compound, case, theory, average C-Ru bond length to the surface [angstrom], average N-Ru bond length to the surface [angstrom], mean charge of a molecule's largest adsorbed fragment from Bader analysis [e], "change in the surface-normal dipole moment per cell compared with the uninhibited surface, positive if its positive end is on the vacuum side [e Å]"
bare (0001) face of ruthenium, "full inhibitor layer of butylamine (bound by BuNH2 → C4H10N* + ½ H2), 1.57 nm² cell, 2.5 molecules per nm²", r2SCAN+rVV10, 2.17, 2.19, -0.27, 1.83